First-principles data

Q³ α-cristobalite SiO2(101) surface (4.9 SiOH nm⁻²), band of the O-H stretch of OH bonded to La and Si (one mode per cell) at the reacting site before the step La-O-H* + HfCl4 → La-O-HfCl3* + HCl (earlier: LaCp3 binds at O-H and loses Cp as CpH, then H2O replaces the grafted group's Cp with OH, releasing CpH (twice)), cell area 1.6 nm² by rev-vdW-DF2 (remark: other bonds also changed, which the equation doesn't show) -> mean length of the stretching bonds 0.976 Å